orthorhombic Al4Pd2MgSc (Amm2, No. 38) | r2SCAN | volume-normalised absorption cross-section of a small spherical particle in water over 400–700 nm 16 μm²/μm³ | volume-normalised absorption cross-section of a small spherical particle in water over 700–1350 nm 5.8 μm²/μm³
cubic RhCoTi2 (Fm-3m, No. 225) | r2SCAN | volume-normalised absorption cross-section of a small spherical particle in water over 400–700 nm 8.9 μm²/μm³ | volume-normalised absorption cross-section of a small spherical particle in water over 700–1350 nm 6.3 μm²/μm³
tetragonal GaCoFe4 (P4/mmm, No. 123) | r2SCAN | volume-normalised absorption cross-section of a small spherical particle in water over 400–700 nm 15 μm²/μm³ | volume-normalised absorption cross-section of a small spherical particle in water over 700–1350 nm 5.5 μm²/μm³
tetragonal Bi4PdRh3Sr2 (P-4m2, No. 115) | r2SCAN+rVV10 | volume-normalised absorption cross-section of a small spherical particle in water over 400–700 nm 27 μm²/μm³ | volume-normalised absorption cross-section of a small spherical particle in water over 700–1350 nm 7.7 μm²/μm³